Computed values

At the HSE06 hybrid DFT level, NaCu3Se2 (C2/m) shows a magnetization M of 0.00 μ_B/atom.

According to rev-vdW-DF2, 1T-ZrSe2 (P-3m1) has a magnetization M of 0.00 μ_B/atom.

According to r2SCAN meta-GGA, Sr3CaTi4O12 (C2) has a magnetization M of 0.00 μ_B/atom.

At the r2SCAN meta-GGA level, Mo2InN (P6_3/mmc) shows a magnetization M of 0.00 μ_B/atom.

According to r2SCAN meta-GGA, L10 PdZn has a magnetization M of 0.00 μ_B/atom.

At the GGA-PBEsol level, ordered MoAs1.5P0.5 (Cm) shows a magnetization M of 0.00 μ_B/atom.

At the r2SCAN meta-GGA level, rhodium(IV) oxide (RhO2) (P4_2/mnm) (remark: the magnetic order is undecided) shows a magnetization M of 0.24 μ_B/atom.

According to r2SCAN meta-GGA, Al12Si (Im-3) has a magnetization M of 0.00 μ_B/atom.

At the r2SCAN meta-GGA level, Ti5GeSi2 (I4/mcm) shows a magnetization M of 0.00 μ_B/atom.

According to rev-vdW-DF2, LiAlSnS4 (I-4) has a magnetization M of 0.00 μ_B/atom.

At the r2SCAN meta-GGA level, ScB3O6 (Ibam) shows a magnetization M of 0.00 μ_B/atom.

According to r²SCAN+rVV10, KPr3Se4 (P6_3/mmc) (remark: 4f moments left out) has a magnetization M of 0.00 μ_B/atom.

At the GGA-PBEsol level, Sc3SeS2 (Immm) shows a magnetization M of 0.00 μ_B/atom.

According to r²SCAN+U+rVV10, Y2MoO6 (C2/c) has a magnetization M of 0.00 μ_B/atom.

At the r²SCAN+rVV10 level, Tb(SH)S (P2_1/m) (remark: 4f moments left out) shows a magnetization M of 0.00 μ_B/atom.

According to r²SCAN+rVV10, Hf2(CN2)N2 (P-3m1) has a magnetization M of 0.00 μ_B/atom.

According to HSE06 hybrid DFT, CuCNTe (R3m) has a magnetization M of 0.00 μ_B/atom.

At the r²SCAN+rVV10 level, Mg2CdZnS4 (Pmn2_1) shows a magnetization M of 0.00 μ_B/atom.

At the r2SCAN meta-GGA level, ZrGa (I41/amd) shows a magnetization M of 0.00 μ_B/atom.

At the r2SCAN meta-GGA level, rh-diindium trioxide shows a magnetization M of 0.00 μ_B/atom.

At the r2SCAN meta-GGA level, CuPS3 (P42/mnm) shows a magnetization M of 0.00 μ_B/atom.

According to r²SCAN+U, MgCoZr(PO4)3 (R3c) has a magnetization M of 0.00 μ_B/atom.

According to r²SCAN+U, Na3NiO3 (P-1) has a magnetization M of 0.00 μ_B/atom.

At the r²SCAN+rVV10 level, Rb4As3 (Cmcm) shows a magnetization M of 0.00 μ_B/atom.